crystal, space group, theory, result
Pd₂HoSi₂, I4/mmm, DFT (r2SCAN), ε2 at 0.5 eV excluding the intraband (Drude) term 34; ε2 at 0.75 eV excluding the intraband (Drude) term 35; ε2 at 1 eV excluding the intraband (Drude) term 31; ε2 at 1.25 eV excluding the intraband (Drude) term 20; ε2 at 1.5 eV excluding the intraband (Drude) term 14; ε2 at 2 eV excluding the intraband (Drude) term 11
TaCuO₃F, P-1, DFT (r2SCAN), Cu spin moment magnitude (with SOC) 0.70 μ_B